Calculated properties

Formula	Symmetry	Theory	E$_{form}$ [eV atom⁻¹]
Ca3Ta2O3S4	P63	SevenNet-0 (machine-learned potential)	-2.12